Within r2SCAN, Mn₆Ga₅Al(010) (Cmmm) (5.7 Å thick) is found to have an E_surf of 1.2 J/m^2. Sb substituting for Nb in Nb2C (P-3m1) (1 in 18) was studied in r2SCAN-L (remark: doubtful: it includes the strain energy of another functional's geometry), where its substitution energy E_sub equals 3.0 eV. Cd₂SnSiP₄ (I4̄) was studied in LDA, where its theoretical band gap equals 1.0 eV. LaIrSbO(100) (P4/nmm) (12.6 Å thick) was studied in r2SCAN, where its average nearest-neighbor distance equals 2.449 Å, its height difference between the highest and lowest nuclei in the film equals 11.19 Å and its smallest interatomic separation equals 2.339 Å. Within PBEsol, a substitutional Hf impurity at the Sc site (Hf_Sc) in NiAs-type ScTe (P6₃/mmc) (site fraction 1/24) is found to have a density of states within about 0.4 eV of the Fermi energy of 0.782 states/eV per atom. Within HSE06, ZrTi₂GeO₈(010) (Cmm2) (9.9 Å thick) is found to have a theoretical band gap of 2.7 eV. A neutral Al vacancy (site 1 of 5) in GaAl5N4P2 (P3m1) (36-atom cell) was studied in HSE06, where its theoretical HOMO-LUMO gap equals 0.000 eV, its net spin magnetic moment per cell equals 1 μB and its maximum atom-resolved spin moment equals 0.252 μB. Within GW (G₀W₀@r2SCAN), a substitutional Se impurity at the O site (Se_O) (site 1 of 4) in MgHfTi₂O₇ (C2) (site fraction 1/21) is found to have a theoretical largest energy gap near the Fermi level of 4.812 eV and a theoretical HOMO-LUMO gap of 4.812 eV. Within r2SCAN, ScNi₂Zn(110) (P4/mmm) (4.4 Å thick) (remark: doubtful) is found to have a density of states within about 0.2 eV of the Fermi energy of 0.520 states/eV per atom. Ba₃MgGe₂(010) (Ibam) (23.0 Å thick) was studied in HSE06, where its average nearest-neighbor distance equals 3.098 Å, its height difference between the highest and lowest nuclei in the film equals 20.68 Å and its smallest interatomic separation equals 2.904 Å. A freestanding sheet of TeS₂ (C2) (1L) was studied in LDA, where its ionisation energy equals 5.9 eV. ZrTiI₅Br (Cm) was studied in HSE12s (remark: doubtful: the k-mesh, or the interpolation on it, may be too coarse), where its maximum atom-resolved spin moment equals 1.411 μB. Within PBEsol, LaBiO₃(0001) (R3̄) (9.9 Å thick) is found to have an ionisation energy of 2.2 eV. InGaBi₂ (C2/m) was studied in r2SCAN, where its density of states within about 0.2 eV of the Fermi energy equals 0.411 states/eV per atom. Within PET-OMat-S (machine-learned potential), a neutral Mg vacancy (next to 1 S and 3 Se) in Mg3Zn4S2Se5 (R3m) (42-atom cell, from the pure elements) is found to have an E_form of 4.4 eV. BaIr (R-3m) was studied in r2SCAN+rVV10 (remark: doubtful), where its spin polarization near E_F equals -19.38 %. Within MS0, B₆As₅Sb (Pm) is found to have a theoretical largest energy gap near the Fermi level of 1.351 eV and a theoretical HOMO-LUMO gap of 1.351 eV. CaLaIr (Pnma) was studied in HSE06, where its density of states within about 0.4 eV of the Fermi energy equals 0.421 states/eV per atom. A neutral Si vacancy in Zr6CoSi2 (P31m) (27-atom cell) was studied in OFR2, where its density of states within about 0.4 eV of the Fermi energy equals 1.101 states/eV per atom. A neutral vacancy on the Co sublattice (V_Co) in LaCo₂BP (I4mm) (25-atom supercell) was studied in HSE06, where its density of states within about 0.4 eV of the Fermi energy equals 0.357 states/eV per atom. Within r2SCAN+rVV10, LaCoPdSb₂(110) (P4/nmm) (4.5 Å thick) is found to have an E_surf of 1.1 J/m^2. Ta₃Te₄(0001) (P6₃/m) (3.6 Å thick) was studied in r2SCAN, where its average nearest-neighbor distance equals 2.733 Å, its height difference between the highest and lowest nuclei in the film equals 5.062 Å and its smallest interatomic separation equals 2.729 Å. Within SevenNet-0+D3(BJ) (machine-learned potential), Na5HCl2F2 (C2/m) (remark: doubtful: the cell and its end members may not have kept one structure) is found to have a Na₅HF₄–Na₅HCl₄ mixing energy (C2/m endmembers as reference) of 44.04 meV/atom. Measurements on GaN (phase not stated) find a band gap of 3.4 eV (direct, approximate). Within r2SCAN+D3(BJ)-ATM, rocksalt GaN is found to have a theoretical largest energy gap near the Fermi level of 1.207 eV and a theoretical HOMO-LUMO gap of 1.207 eV.